Within rev-vdW-DF2, As2SiMoO8 [Pm] is found to have a mean distance from the Mo site to its 4 nearest neighbours of 1.777 Å.